Nb2TiVS6O2 in C2/m
functional: r2SCAN
mean O–neighbor distance (3 nearest neighbors): 2.060 Å
mean S–neighbor distance (3 nearest neighbors): 2.448 Å